According to DFT (PBEsol), zirconium oxide (P4_2/nmc, #137) (remark: doubtful) has a lowest ω_opt(Γ) (< 0 if imaginary) of 117.4 cm⁻¹.

According to MACE-MPA-0 (machine-learned potential), MgSiO3 (C2/m) (+1.5% biaxial strain in the (100) plane) has a lowest ω_opt(Γ) (< 0 if imaginary) of 150.4 cm⁻¹.

At the PET-OMat-S (machine-learned potential) level, a nanosheet of zirconium titanium selenide ZrTiSe4 (isotropic in-plane strain of +1.6%) shows a lowest ω_opt(Γ) (< 0 if imaginary) of -99.71 cm⁻¹.

At the DFT (PBEsol) level, Ga2PSb (P-4m2, #115) shows a lowest ω_opt(Γ) (< 0 if imaginary) of 66.79 cm⁻¹.

At the PET-OMat-S (machine-learned potential) level, Ta3SiC4 (P-43m, #215) shows a lowest ω_opt(Γ) (< 0 if imaginary) of 116.1 cm⁻¹.

At the rigid-ion Morse (force field) level, wurtzite magnesia (P6_3mc, #186) (+1.6% uniaxial strain parallel to [0001]) shows a lowest ω_opt(Γ) (< 0 if imaginary) of 151.9 cm⁻¹.

At the MACE-MPA-0 (machine-learned potential) level, GeGaSbSe4 (I-4m2, #119) shows a lowest ω_opt(Γ) (< 0 if imaginary) of -77.09 cm⁻¹.

At the EAM (force field) level, FeNi7 (Fm-3m) shows a lowest ω_opt(Γ) (< 0 if imaginary) of 127.2 cm⁻¹.

According to PET-OMat-S (machine-learned potential), intermetallic TaRuRhCo (Pmmm, #47) has a lowest ω_opt(Γ) (< 0 if imaginary) of 128.1 cm⁻¹.

According to DFT (PBEsol), intermetallic Li2IrCd (F-43m, #216) (cell parameters taken from Li2IrGa) has a lowest ω_opt(Γ) (< 0 if imaginary) of 191.5 cm⁻¹.

According to PET-OMat-S (machine-learned potential), Cd6SSe4Te (P3m1, #156) has a lowest ω_opt(Γ) (< 0 if imaginary) of 20.00 cm⁻¹.

At the Stillinger-Weber (force field) level, Hg2SSe (P3m1, #156) shows a lowest ω_opt(Γ) (< 0 if imaginary) of 23.61 cm⁻¹.

According to PET-OMAD-S (machine-learned potential), a sheet of TaWMoS6 has a lowest ω_opt(Γ) (< 0 if imaginary) of 90.28 cm⁻¹.

According to r2SCAN meta-GGA, WSiC2 (P3m1, #156) has a lowest ω_opt(Γ) (< 0 if imaginary) of 63.51 cm⁻¹.

At the r2SCAN meta-GGA level, D019 GaTi3 (P6_3/mmc, #194) shows a lowest ω_opt(Γ) (< 0 if imaginary) of 142.2 cm⁻¹.

At the DFT (PBEsol) level, a nanosheet of germanium diselenide (isotropic in-plane strain of +3.2%) shows a lowest ω_opt(Γ) (< 0 if imaginary) of 91.16 cm⁻¹.